DFT results

| crystal | space group | system | functional | calculated band gap [eV] |
|---|---|---|---|---|
| Mo-Cr compound Mo₈Cr | I4/mmm | -2% biaxial strain parallel to (001) | r2SCAN+rVV10 | 0.00 |